Computed values

Task: estimate the a learned potential (on structures that it relaxed and DFT didn't) result for Cu2TiTe3 (#12) (ion: Cu, by: vacancy, directions: 1).
Answer: activation energy for copper migration by the vacancy mechanism along the most favourable path, from a machine-learned interatomic potential 0.53 eV